At the GLLB-SC level, BaMg₃Te₄ in P6₃/mmc shows a hole effective mass mh* harmonically averaged over directions of 0.352 m_e.